First-principles data

Crystal  Space group  Method  Remark  Mixing enthalpy with respect to I4/m Fr3ScF6 and I4/m Cs3ScF6 [meV per atom]
ScCsFr2F6  I4/m  PET-MAD-S 1.6 (machine-learned potential)  doubtful: the cell and its end members may not have kept one structure  -46.63
ScCs2FrF6  I4/m  r2SCAN  doubtful: the cell and its end members may not have kept one structure  8.349